{"compound": "TaMoSi", "space_group": "Pnma", "system": "(001) surface, 8.0 Å film", "method": "SevenNet-l3i5 (machine-learned potential)", "surface energy [J/m^2]": 2.13}
{"compound": "AuNiBi2", "space_group": "P-3m1", "system": "(10-10) surface, 15.0 Å slab", "method": "LDA", "remark": "doubtful: it includes the strain energy of another functional's geometry", "surface energy [J/m^2]": 0.77}
{"compound": "beta-SrHN", "system": "(010) surface, 7.8 Å slab", "method": "LDA", "remark": "doubtful: it includes the strain energy of another functional's geometry", "surface energy [J/m^2]": 0.93}
{"compound": "MgHgS2", "space_group": "Pna21", "system": "(010) surface, 8.1 Å film", "method": "HSE06", "surface energy [J/m^2]": 0.35}
{"compound": "YScSi", "space_group": "I4/mmm", "system": "(001) surface, 7.6 Å slab", "method": "AM05", "remark": "doubtful: it includes the strain energy of another functional's geometry", "surface energy [J/m^2]": 1.07}
{"compound": "SrMg2CrN4", "space_group": "Pmn2_1", "system": "(010) surface, 11.2 Å slab", "method": "PBEsol", "surface energy [J/m^2]": 1.09}
{"compound": "ScAgSe2", "space_group": "P2_12_12_1", "system": "(100) surface, 7.9 Å slab", "method": "r2SCAN", "surface energy [J/m^2]": 0.43}
{"compound": "YbPdBi", "space_group": "F-43m", "system": "(110) surface, 7.0 Å film", "method": "PBEsol", "surface energy [J/m^2]": 0.98}
{"compound": "LiCNS", "space_group": "Pnma", "system": "(010) surface, 5.4 Å film", "method": "HSE06", "surface energy [J/m^2]": 0.08}
{"compound": "Co3Ga4", "space_group": "R-3m", "system": "(0001) surface, 12.8 Å slab", "method": "LDA", "remark": "doubtful: it includes the strain energy of another functional's geometry", "surface energy [J/m^2]": 1.65}
{"compound": "HfNi2Ga", "space_group": "Fm-3m", "system": "(110) surface, 6.4 Å slab", "method": "PBEsol", "surface energy [J/m^2]": 1.87}
{"compound": "BaZn2Bi2", "space_group": "I4/mmm", "system": "(100) surface, 5.0 Å film", "method": "BLYP", "surface energy [J/m^2]": 0.34}
{"compound": "MnAu2Ag6", "space_group": "C2/m", "system": "(001) surface, 12.1 Å film", "method": "LDA", "remark": "doubtful: it includes the strain energy of another functional's geometry", "surface energy [J/m^2]": 1.28}
{"compound": "MnGaSn", "space_group": "I4/mmm", "system": "(001) surface, 6.1 Å slab", "method": "r2SCAN", "surface energy [J/m^2]": 0.71}
{"compound": "Ca6AuAg", "space_group": "I4/mmm", "system": "(100) surface, 7.8 Å slab", "method": "PBEsol", "surface energy [J/m^2]": 0.58}
{"compound": "MnCoGe", "space_group": "P6_3/mmc", "system": "(11-20) surface, 8.0 Å slab", "method": "PET-OMat-S (machine-learned potential)", "surface energy [J/m^2]": 1.56}